Computed values

## BP in No. 187
rev-vdW-DF2 results
electron effective mass: 0.33 mₑ
observed: BP (zincblende, F-43m): electron mass 0.67 m_e (300 K)

## ScGe$_{2}$SbS$_{5}$ in No. 156
rev-vdW-DF2 results
electron effective mass: 0.74 mₑ

## ordered Mg$_{0.5}$Cd$_{0.25}$Zn$_{0.25}$S in No. 99
PBE+D2 results
remark: doubtful
electron effective mass: 0.31 mₑ

## 2H-WSe$_{2}$ in No. 194, uniaxial strain ε = +1% along [1-100]
optB88-vdW results
remark: doubtful
electron effective mass: 0.48 mₑ

## ZnSiSe$_{3}$ in No. 8
optB88-vdW results
remark: doubtful
electron effective mass: 0.36 mₑ

## ordered Cd$_{0.5}$Zn$_{0.5}$MoO$_{4}$ in No. 3
PBEsol results
electron effective mass: 1.48 mₑ

## SnPbZrTiO6 in Imm2, +1.2% biaxial strain in the (001) plane
PBEsol results
remark: doubtful
electron effective mass: 0.90 mₑ

## Si5GeN8 in Pm, +3% biaxial strain in the (001) plane, other dimensions held
PBE+D3 results
electron effective mass: 0.50 mₑ

## Hf$_{2}$N$_{2}$Se in No. 164
TPSS results
electron effective mass: 0.42 mₑ

## LiBiTiSnO6 in R3, +2.25% uniaxial strain along [11-20]
PBEsol results
electron effective mass: 2.05 mₑ

## TiGe$_{2}$O$_{6}$ in No. 21
PBE results
remark: doubtful
electron effective mass: 1.83 mₑ

## ordered Hf$_{0.5}$Ti$_{0.5}$O$_{2}$ in No. 30, biaxially strained by +1.2% in the (001) plane
PBEsol results
remark: doubtful
electron effective mass: 1.93 mₑ

## SnTiS$_{4}$ in No. 156, P = 1 GPa
GLLB-SC results
electron effective mass: 0.71 mₑ

## Zr$_{3}$SiO$_{8}$ in No. 10, P = 10 GPa
PBEsol results
electron effective mass: 0.69 mₑ

## gamma-HMnO$_{2}$, P = 4 GPa
MS2 results
electron effective mass: 1.63 mₑ

## ordered Sn$_{0.25}$Si$_{0.75}$C in No. 215, uniaxial strain ε = +0.8% along [111]
PBE results
electron effective mass: 0.55 mₑ